With DFT-HSE06, we obtain for tetragonal Ag2 Ba4 Co1 Cu1 N2 (I4/mmm) (remark: without LO-TO splitting) a highest optical phonon frequency at Γ of 773 cm-1.
Calculations on rhombohedral Ba3 O9 Sc4 (R-3) with r²SCAN+rVV10 yield a directionally averaged hole effective mass (harmonic mean) of 1.356 m_0.
Calculations on orthorhombic Ag2 Bi1 Cs1 (Pmmn) with DFT-HSE06 yield an E_f of -0.2 eV/atom.
Calculations on gamma′-Ni3Al (Pm-3m) ([001] axis strained uniaxially by +2%) with DFT-HSE06 yield a wavenumber of the lowest-lying optical phonon at the Brillouin zone centre (negative if imaginary) of 209.9 cm-1.